Calculated properties

crystal	case	method	remark	result
bond scission of adsorbed AlF3 that gives AlF2* and F* on platinum (111)	-	harmonic transition-state theory on optB88-vdW//rev-vdW-DF2	the same calculation in rev-vdW-DF2 missed its lab check on barriers	200 °C forward rate constant, log10(k/s⁻¹) -0.6; 300 °C forward rate constant, log10(k/s⁻¹) 1.7; 400 °C forward rate constant, log10(k/s⁻¹) 3.4; log10 of the reverse rate coefficient in s⁻¹ per surface site at 300 °C, for unit coverages of the reacting species 12.0; log10 of the fraction of gas-phase collisions with the surface that lead to reaction at 300 °C -5.0
reaction Mo(CH2CHCH2)Cp(CO)* → MoCp(CO)* + CH2CHCH2* on Mo(321)	-	harmonic transition-state theory on optB88-vdW//rev-vdW-DF2	the same calculation in rev-vdW-DF2 missed its lab check on barriers; an adsorbate's ring lies on the surface, and has nearly left its metal	200 °C forward rate constant, log10(k/s⁻¹) 8.8; 300 °C forward rate constant, log10(k/s⁻¹) 9.6; 400 °C forward rate constant, log10(k/s⁻¹) 10.2
the reaction Al(C2H5)3* → Al(C2H5)2* + C2H5* on Al-terminated Al3Ta(110) precovered with 2.9 N(CH3)2 per nm²	1.4 nm² cell	harmonic transition-state theory on r²SCAN+rVV10//rev-vdW-DF2	the same calculation in rev-vdW-DF2 missed its lab check on clean surfaces' barriers; it may split as it lands; the layer rearranges into a higher form than its reference, and a lower one may exist; may be too fast, as any rise to the separated fragments isn't counted	200 °C forward rate constant, log10(k/s⁻¹) 9.9; 300 °C forward rate constant, log10(k/s⁻¹) 9.9; 400 °C forward rate constant, log10(k/s⁻¹) 10.0
reaction Al(CH3CH(CH2)CH3)2(Cp)* → Al(CH3CH(CH2)CH3)(Cp)* + CH3CH(CH2)CH3* on Al/Cu-terminated θ-CuAl2(101)	-	harmonic transition-state theory on r²SCAN+rVV10//rev-vdW-DF2	the same calculation in rev-vdW-DF2 missed its lab check on barriers	200 °C forward rate constant, log10(k/s⁻¹) 8.6; 300 °C forward rate constant, log10(k/s⁻¹) 9.3; 400 °C forward rate constant, log10(k/s⁻¹) 9.7; log10 of the reverse rate coefficient in s⁻¹ per surface site at 300 °C, for unit coverages of the reacting species 5.7; log10 of the fraction of gas-phase collisions with the surface that lead to reaction at 300 °C 0.0
reaction Rh(cod)(Cp)* → Rh(cyclo[CH2CH2CHCHCH2CHCHCH])(Cp)* + H* on Rh(211) precovered with 7.9 O per nm²	1.78 nm² cell, cod: 1,5-cyclooctadiene	harmonic transition-state theory on rev-vdW-DF2	this method missed its lab check on clean surfaces' barriers; the surface itself rearranges; the layer rearranges into a higher form than its reference, and a lower one may exist; an adsorbate's ring lies on the surface, and has nearly left its metal; the barrier may be too high, as the path starts above the reactants' lowest state; may be too fast, as any rise to the separated fragments isn't counted	200 °C forward rate constant, log10(k/s⁻¹) 3.8; 300 °C forward rate constant, log10(k/s⁻¹) 5.3; 400 °C forward rate constant, log10(k/s⁻¹) 6.4
CHC(CF3)(O)O(ads) → CF3C(O)O(ads) + CH(ads) on Ir(100)	-	harmonic transition-state theory on r²SCAN+rVV10//rev-vdW-DF2	the same calculation in rev-vdW-DF2 missed its lab check on barriers	200 °C forward rate constant, log10(k/s⁻¹) 7.0; 300 °C forward rate constant, log10(k/s⁻¹) 8.2; 400 °C forward rate constant, log10(k/s⁻¹) 9.0; log10 of the reverse rate coefficient in s⁻¹ per surface site at 300 °C, for unit coverages of the reacting species -4.0
HCHO* → CH2* + O* on Ru(0001) with 1.9 chd per nm²	1.59 nm² cell, chd: 1,3-cyclohexadiene	harmonic transition-state theory on optB88-vdW//rev-vdW-DF2	the same calculation in rev-vdW-DF2 missed its lab check on clean surfaces' barriers	200 °C forward rate constant, log10(k/s⁻¹) 3.9; 300 °C forward rate constant, log10(k/s⁻¹) 5.5; 400 °C forward rate constant, log10(k/s⁻¹) 6.7; log10 of the reverse rate coefficient in s⁻¹ per surface site at 300 °C, for unit coverages of the reacting species -3.8
reaction Ru(Me-amd)2* → Ru(CH3NC(CH3)NCH2)(Me-amd)* + H* on Al/Ru-terminated RuAl(110)	Me-amd: N,N'-dimethylacetamidinate	harmonic transition-state theory on rev-vdW-DF2	this method missed its lab check on barriers	200 °C forward rate constant, log10(k/s⁻¹) 7.6; 300 °C forward rate constant, log10(k/s⁻¹) 8.5; 400 °C forward rate constant, log10(k/s⁻¹) 9.1; log10 of the reverse rate coefficient in s⁻¹ per surface site at 300 °C, for unit coverages of the reacting species 4.9
surface step Al(C2H5)2* + CuI* → Al(C2H5)2I* + Cu* on the Al/Cu-terminated (001) surface of η2-CuAl, indexed with b < c < a	-	harmonic transition-state theory on optB88-vdW//rev-vdW-DF2	the same calculation in rev-vdW-DF2 missed its lab check on barriers	common logarithm of the rate constant of the forward reaction in s⁻¹ per site, at 200 °C and unit coverages 5.1; common logarithm of the rate constant of the forward reaction in s⁻¹ per site, at 300 °C and unit coverages 6.4; common logarithm of the rate constant of the forward reaction in s⁻¹ per site, at 400 °C and unit coverages 7.4; log10 of the reverse rate coefficient in s⁻¹ per surface site at 300 °C, for unit coverages of the reacting species 8.1
reaction Si2H6* + Cl* → SiH3SiH2* + HCl* on Si-terminated Mo3Si(110) precovered with 8.9 Cl per nm²	1.35 nm² of surface per periodic cell	harmonic transition-state theory on optB88-vdW//rev-vdW-DF2	the same calculation in rev-vdW-DF2 missed its lab check on clean surfaces' barriers; an adsorbed state may be short-lived; the layer rearranges into a higher form than its reference, and a lower one may exist; the barrier may be too high, as the path starts above the reactants' lowest state; the surface itself rearranges	common logarithm of the rate constant of the forward reaction in s⁻¹ per site, at 200 °C and unit coverages -7.1; common logarithm of the rate constant of the forward reaction in s⁻¹ per site, at 300 °C and unit coverages -4.0; common logarithm of the rate constant of the forward reaction in s⁻¹ per site, at 400 °C and unit coverages -1.8
reaction Mo(N(CH3)2)4* + H* → Mo(N(CH3)2)3* + HN(CH3)2* on Mo/Si-terminated tetragonal MoSi2(110)	-	harmonic transition-state theory on rev-vdW-DF2	this method missed its lab check on barriers; the saddle is only one stage's, and another may be higher; DFT didn't follow the whole path	common logarithm of the rate constant of the forward reaction in s⁻¹ per site, at 200 °C and unit coverages -0.9; common logarithm of the rate constant of the forward reaction in s⁻¹ per site, at 300 °C and unit coverages 1.5; common logarithm of the rate constant of the forward reaction in s⁻¹ per site, at 400 °C and unit coverages 3.3; log10 of the reverse rate coefficient in s⁻¹ per surface site at 300 °C, for unit coverages of the reacting species -6.5
the reaction CH3CH2CCHCCHCH* → CHCHCCHC* + C2H5* on Co/Si-terminated CoSi2(110)	-	harmonic transition-state theory on rev-vdW-DF2	this method missed its lab check on barriers	200 °C forward rate constant, log10(k/s⁻¹) -1.7; 300 °C forward rate constant, log10(k/s⁻¹) 0.8; 400 °C forward rate constant, log10(k/s⁻¹) 2.6; log10 of the reverse rate coefficient in s⁻¹ per surface site at 300 °C, for unit coverages of the reacting species 5.6
the reaction CH2CC* → CHCC* + H* on Si/Ti-terminated Ti5Si3(0001)	-	harmonic transition-state theory on rev-vdW-DF2	this method missed its lab check on barriers; the program warned about an electronic state	200 °C forward rate constant, log10(k/s⁻¹) 4.5; 300 °C forward rate constant, log10(k/s⁻¹) 5.9; 400 °C forward rate constant, log10(k/s⁻¹) 7.0; log10 of the reverse rate coefficient in s⁻¹ per surface site at 300 °C, for unit coverages of the reacting species -4.7
reaction Mo((CH3)3CN)2* → Mo(CH3C(CH2)(CH3)N)((CH3)3CN)* + H* on Si-terminated Mo5Si3(110)	-	harmonic transition-state theory on rev-vdW-DF2	this method missed its lab check on barriers	200 °C forward rate constant, log10(k/s⁻¹) -1.8; 300 °C forward rate constant, log10(k/s⁻¹) 0.8; 400 °C forward rate constant, log10(k/s⁻¹) 2.6; log10 of the reverse rate coefficient in s⁻¹ per surface site at 300 °C, for unit coverages of the reacting species -4.6
reaction Ti(CH3NCH2)(N(CH3)2)2(Cp)* → Ti(N(CH3)2)2(Cp)* + CH3NCH2* on Si-terminated TiSi(210) (axes b < c < a)	-	harmonic transition-state theory on RPBE//rev-vdW-DF2	the barrier may be too low, as DFT didn't follow the whole path	200 °C forward rate constant, log10(k/s⁻¹) 12.0; 300 °C forward rate constant, log10(k/s⁻¹) 12.1; 400 °C forward rate constant, log10(k/s⁻¹) 12.2; log10 of the reverse rate coefficient in s⁻¹ per surface site at 300 °C, for unit coverages of the reacting species 2.6
CH3N(CH)CH2CH2N(CH3)CH3* → CH3N(CH3)CH2CH2NCH3* + CH* on Al-terminated Ni2Al3(10-11)	-	harmonic transition-state theory on optB88-vdW//rev-vdW-DF2	the same calculation in rev-vdW-DF2 missed its lab check on barriers	200 °C forward rate constant, log10(k/s⁻¹) 5.8; 300 °C forward rate constant, log10(k/s⁻¹) 7.2; 400 °C forward rate constant, log10(k/s⁻¹) 8.1; log10 of the reverse rate coefficient in s⁻¹ per surface site at 300 °C, for unit coverages of the reacting species -8.9
reaction SiH4* → SiH3* + H* on Ni/Si-terminated NiSi(111) precovered with 1.9 (EtCp) per nm²	1.54 nm² of surface per periodic cell	harmonic transition-state theory on r²SCAN+rVV10//rev-vdW-DF2	the same calculation in rev-vdW-DF2 missed its lab check on clean surfaces' barriers; an adsorbed state may be short-lived; the saddle has no imaginary mode on a rigid slab	200 °C forward rate constant, log10(k/s⁻¹) 10.4; 300 °C forward rate constant, log10(k/s⁻¹) 10.5; 400 °C forward rate constant, log10(k/s⁻¹) 10.6
CH3C(CH2)NC(CH3)NCH(CH2)CH2_ads → CH2CH(CH2)NC(CH3)NC(CH2)CH2_ads + H_ads on aluminum-terminated NiAl(100)	-	harmonic transition-state theory on RPBE//rev-vdW-DF2	-	200 °C forward rate constant, log10(k/s⁻¹) 8.1; 300 °C forward rate constant, log10(k/s⁻¹) 9.0; 400 °C forward rate constant, log10(k/s⁻¹) 9.6; log10 of the reverse rate coefficient in s⁻¹ per surface site at 300 °C, for unit coverages of the reacting species 3.5
the reaction SiH2Cl2* → SiH2Cl* + Cl* on Co/Si-terminated CoSi(100) precovered with 13.7 Si per nm²	1.17 nm² cell	harmonic transition-state theory on rev-vdW-DF2	this method missed its lab check on clean surfaces' barriers	200 °C forward rate constant, log10(k/s⁻¹) 5.7; 300 °C forward rate constant, log10(k/s⁻¹) 6.8; 400 °C forward rate constant, log10(k/s⁻¹) 7.6; log10 of the reverse rate coefficient in s⁻¹ per surface site at 300 °C, for unit coverages of the reacting species -2.0; log10 of the fraction of gas-phase collisions with the surface that lead to reaction at 300 °C -5.7
the reaction SiCl4* → SiCl3* + Cl* on Ru/Si-terminated CsCl-type RuSi(110) precovered with 12.3 F per nm²	0.97 nm² cell	harmonic transition-state theory on rev-vdW-DF2	this method missed its lab check on clean surfaces' barriers; the surface itself rearranges; the layer rearranges into a lower form than its reference; an adsorbed state may be short-lived; the layer has a lower arrangement that the search missed; counts from the reactant's rearranged layer; the top may be too high, as its layer is in a higher form than the reactant's; may include a further rebuilding of the surface; only an estimate, as no saddle converged; DFT didn't follow the whole path	200 °C forward rate constant, log10(k/s⁻¹) -24.5; 300 °C forward rate constant, log10(k/s⁻¹) -18.4; 400 °C forward rate constant, log10(k/s⁻¹) -14.1
the reaction AlBr3* → AlBr2* + Br* on Al-terminated D023-ZrAl3(110)	-	harmonic transition-state theory on optB88-vdW//rev-vdW-DF2	the same calculation in rev-vdW-DF2 missed its lab check on barriers	200 °C forward rate constant, log10(k/s⁻¹) 12.3; 300 °C forward rate constant, log10(k/s⁻¹) 12.3; 400 °C forward rate constant, log10(k/s⁻¹) 12.4; log10 of the reverse rate coefficient in s⁻¹ per surface site at 300 °C, for unit coverages of the reacting species 11.0; log10 of the fraction of gas-phase collisions with the surface that lead to reaction at 300 °C 0.0
the reaction Ti(CH3)Cp2* → TiCp2* + CH3* on Si/Ti-terminated C54-TiSi2(131) (axes a < b < c)	-	harmonic transition-state theory on RPBE//rev-vdW-DF2	an adsorbate's ring lies on the surface, and has nearly left its metal	200 °C forward rate constant, log10(k/s⁻¹) 7.3; 300 °C forward rate constant, log10(k/s⁻¹) 8.3; 400 °C forward rate constant, log10(k/s⁻¹) 9.1; log10 of the reverse rate coefficient in s⁻¹ per surface site at 300 °C, for unit coverages of the reacting species 2.6